DFT results

At the sX-LDA level, BaCoO$_{2}$H in P4/mmm shows a computed bandgap of 0.0 eV.
According to vdW-DF3-opt2, PtZn$_{7}$ in Fm-3m has a computed bandgap of 0.0 eV.